First-principles data

Q: What does r2SCAN+rVV10 give for monoclinic AlInSi2O7 in C2 (remark: doubtful)?
A: The reciprocal of the direction-averaged inverse hole effective mass is 2.251 m_e.